InGa$_{2}$Al$_{3}$P$_{6}$ [P$\bar{4}$m2, #115] (at p = 1 GPa) was studied in GGA-PBEsol, where its calculated band gap equals 1.43 eV.
Zr$_{2}$PdSi$_{2}$ [C2/m, #12] was studied in HSE06 hybrid DFT, where its calculated band gap equals 0.00 eV.
SiO$_{2}$ [P2$_{1}$, #4] was studied in HSE06 hybrid DFT, where its calculated band gap equals 7.37 eV. Experiment gives SiO2 (phase not stated) a band gap of 9.0 eV (300 K).
B2 MnZn [Pm$\bar{3}$m, #221] was studied in v2-sregTM, where its calculated band gap equals 0.00 eV.